Simulation summary

crystal  case  theory  remark  result
low-density amorphous InGaZnO4 (5.24 g/cm³)  O atom (bonded to 1 In, 1 Ga and 1 Zn at 1.83 to 2.05 Å), quenched sample no. 8, free of defects  r2SCAN with semicore states  such values missed their lab check; a learned potential made the glass  quadrupole coupling C_Q of ¹⁷O 4.69 MHz
In-Ga-Zn oxide (amorphous, 4:1:1 metal atomic ratio)  O atom (bonded to 3 In and 1 Zn at 2.03 to 2.33 Å), quenched sample no. 4, free of defects  r2SCAN with semicore states  such values missed their lab check; a learned potential made the glass  quadrupole coupling C_Q of ¹⁷O 1.93 MHz
amorphous Ga-Zn oxide (Ga:Zn = 1:2)  O atom (bonded to 1 Ga and 2 Zn; 2.90 Å from the defect) at an O vacancy holding one H (charge -1; as H on metal; the missing O was bonded to 2 Ga and 1 Zn; nearest metals Ga at 1.6 Å, Ga at 1.7 Å, Zn at 2.1 Å, Zn at 2.6 Å and Zn at 3.5 Å)  r²SCAN  such values missed their lab check; a learned potential made the glass; metals trap two of the electrons, and in HSE06 such forms are almost never as stable as charge +1  quadrupole coupling C_Q of ¹⁷O 4.60 MHz; field-gradient asymmetry η 0.45